First-principles data

Task: estimate the LDA result for the Sn_Ga (q = 0) defect (site 1 of 2) in SnGa2ZnN4 [I-4] (40-atom cell, from the pure elements) (remark: doubtful: it includes the strain energy of another functional's geometry).
Answer: defect formation energy 2.34 eV

Task: estimate the PBEsol result for the O_i (q = 0) defect in NbTa8 [I4/mmm] (27-atom cell).
Answer: average DOS within approximately ±0.4 eV of the Fermi level 1.102 states/eV per atom

Task: estimate the mTASK result for TiTa2NbC4 [P4/mmm] (remark: doubtful).
Answer: average DOS within approximately ±0.2 eV of the Fermi level 0.306 states/eV per atom

Task: estimate the r²SCAN result for the Sb_Si defect (site 3 of 3) in Ta3Ti3Si4 [C2] (1 in 12).
Answer: substitution energy E_sub 2.11 eV

Q: What does r²SCAN give for the (11-20) surface of W2RuIr4Cu [P3m1] (6.8 Å film)?
A: The work function Φ is 4.56 eV.

Task: estimate the HSE06 result for a thin (111)-oriented layer of In8ZnAg3 (about 11 Å thick, with Sn for the outermost In).
Answer: calculated VBM–CBM gap 0.00 eV

Task: estimate the r²SCAN result for the N_C defect in ZnMn2C [R-3m] (1 in 7).
Answer: substitution energy E_sub -0.63 eV

Q: What does HSE06 give for the S_O defect (5-fold site) in palmierite-type V2Sr3O8 (1 in 32)?
A: The lattice parameter a is 5.763 angstrom, the c-axis length is 20.02 angstrom, the ⟨dNN⟩ at the dopant site is 2.149 angstrom and the per-atom volume change ΔV/V0 is 2.981 %.

Q: What does rVV10 give for Ga3AlS4F4 [P3m1]?
A: The formation energy per atom is -1.70 eV per atom.

Q: What does rVV10 give for a sheet of Li2TeI6 [R-3] (1 layer)?
A: The ionization potential is 6.46 eV.

Task: estimate the PET-OMAD-S (machine-learned potential) result for the Se_Sb defect (site 2 of 4) in Al2GaPSb2 [P1] (1 in 8).
Answer: substitution energy E_sub -1.01 eV

Q: What does r²SCAN give for the V_Ga (q = 0) defect in Sn3GaPt2Ca2 [Cm] (32-atom cell)?
A: The average outward movement of the atoms coordinating the defect site is 0.181 angstrom and the maximum change in position of a host atom is 0.205 angstrom.

Task: estimate the MACE-MPA-0 (machine-learned potential) result for a neutral Sn-on-Y antisite in La2Y2Sn2O [I4/mmm] (35-atom cell, from the pure elements).
Answer: defect formation energy 1.56 eV

Q: What does HSE12 give for a double perovskite CoFeLa2O6(11-20) slab [R-3] (8.2 Å film)?
A: The net magnetic moment μ is 0.63 μB/atom.

Task: estimate the LDA result for a NbRb2O3F(100) slab [I4mm] (6.0 Å film) (remark: doubtful: it includes the strain energy of another functional's geometry).
Answer: surface energy 0.91 J/m2

Task: estimate the PET-OMat-S (machine-learned potential) result for Ga2Ba3Ge2 [Immm].
Answer: average volume per atom 32.0 Å³/atom

Q: What does HSE06 give for an AlInSe2(010) slab [Cc] (8.7 Å film)?
A: The EA is 3.05 eV.

Q: What does r²SCAN give for the V_Ba (q = 0) defect in Al4In3AuBa2 [P-4m2] (30-atom cell)?
A: The average outward movement of the atoms coordinating the defect site is -0.026 angstrom and the maximum change in position of a host atom is 0.117 angstrom.

Q: What does r²SCAN give for the V_Ru (q = 0) defect in Pd2Rh5Ru [I4/mmm] (32-atom cell, from the pure elements)?
A: The defect formation energy is 1.71 eV.

Task: estimate the r²SCAN result for TiV3O6 [R3].
Answer: average volume per atom 10.2 Å³/atom

Task: estimate the PBEsol result for Ti substituting for V in Sc3VRu4 [R-3m] (1 in 4).
Answer: substitution energy E_sub -0.70 eV

Task: estimate the r²SCAN result for a CuCo2Ru3(010) slab [Amm2] (3.9 Å film) (remark: doubtful).
Answer: net magnetic moment μ 0.92 μB/atom

Q: What does LDA give for the V_Ti (q = 0) defect (12-fold site) in Ti5Te4 [I4/m] (27-atom cell, Ti-rich) (remark: doubtful: it includes the strain energy of another functional's geometry)?
A: The defect formation energy is 1.98 eV.

Q: What does r²SCAN give for InAlSb2 [R3m]?
A: The formation energy per atom is -0.24 eV per atom.